Computed values

DFT-PBE predicts that Ga2O2Se in I4/mmm has an energy of formation of -0.89 eV/atom.
PBE+U predicts that LiLa4MnO8 in Cmmm has an energy of formation of -3.36 eV/atom.